At the DFT-PBEsol level, Zn₃CaO₄ (R-3m, rhombohedral) shows a shear modulus (Hill average) of 58.13 GPa, a Young's modulus (Hill average) of 156.1 GPa, an elastic constant C11 of 256.9 GPa, an elastic constant C12 of 134.7 GPa and an elastic constant C13 of 109.4 GPa.
According to DD-r2SCANH, ZnMg₂O₃ (P-3m1, trigonal) (using the Mg₂CdO₃ cell parameters) has a computed smallest direct gap of 5.557 eV.
At the PET-MAD-S 1.6 (machine-learned potential) level, GaAgSc (P-6m2, hexagonal) shows a shear modulus (Hill average) of 45.12 GPa, a Young's modulus (Hill average) of 115.3 GPa, an elastic constant C11 of 183.5 GPa, an elastic constant C12 of 75.75 GPa, an elastic constant C13 of 43.30 GPa and an elastic constant C33 of 116.0 GPa.
At the DFT-r2SCAN level, BaZn2AgSi (I4mm) (on the lattice of BaMg2AgSi) shows a computed band gap of 0.00 eV.